{"formula": "monoclinic Sc₃Br₂ClI₆", "sg": "No. 8", "xc": "HSE06+D3(BJ)", "calculated bandgap energy [eV]": 3.36}
{"formula": "tetragonal Zr₈SiGe₃", "sg": "No. 89", "xc": "MACE-MPA-0 (machine-learned potential)", "average volume per atom [A^3/atom]": 20.0}
{"formula": "cubic ZrGe", "sg": "No. 225", "xc": "r2SCAN", "density of electronic states g(E) within roughly 0.2 eV on either side of the Fermi level [states/eV per atom]": 0.217, "mean carrier speed at the Fermi energy [10⁵ m/s]": 5.073, "Voigt–Reuss–Hill shear modulus [GPa]": 54.31, "Young's modulus (Voigt–Reuss–Hill average) [GPa]": 141.0, "elastic constant C11 [GPa]": 267.1, "elastic constant C12 [GPa]": 40.83}
{"formula": "tetragonal SrHfO3", "sg": "I4/mcm", "case": "+3% biaxial strain in the (001) plane", "xc": "optB88-vdW", "ΔE vs. the undeformed cell [meV atom⁻¹]": 21.88, "average of the two in-plane principal stresses (tension taken as positive) [GPa]": 8.434}
{"formula": "tetragonal rutile SnO₂", "xc": "rigid-ion Morse (force field)", "relative total energy (Pnma phase taken as zero) [meV atom⁻¹]": -254.6}
{"formula": "hexagonal Hf₃PtAl₃Si₂", "sg": "No. 189", "xc": "PBEsol", "electron-phonon resistivity at 300 K [μΩ-cm]": 135.5}
{"formula": "tetragonal Rb₂NbSeCl₅", "sg": "No. 107", "case": "at 4 GPa", "xc": "r2SCAN", "ΔV/V0 [%]": -14.95}
{"formula": "cubic ScAgCuIn", "sg": "No. 216", "xc": "HISS", "lowest zone-centre optic mode frequency (negative when imaginary) [1/cm]": 106.5}
{"formula": "orthorhombic CaLaNiCu", "sg": "No. 38", "case": "-1.5% axial strain in the [001] direction", "xc": "r2SCAN+SOC", "calculated bandgap energy [eV]": 0.00}
{"formula": "MgHfO3", "sg": "C2/m", "xc": "r2SCAN+D3(BJ)", "remark": "without LO-TO splitting", "highest-frequency Γ mode without LO–TO splitting [1/cm]": 733}
{"formula": "rhombohedral Ga₄BP₄Sb", "sg": "No. 160", "case": "at 6 GPa", "xc": "r2SCAN+SOC", "average volume per atom [A^3/atom]": 18.8}
{"formula": "K2CaCdSb2", "sg": "P-4m2", "case": "+1.2% uniaxial strain along [100]", "xc": "r2SCAN", "ΔE vs. the undeformed cell [meV atom⁻¹]": 0.664, "uniaxial stress (+ tensile, − compressive) [GPa]": 0.507}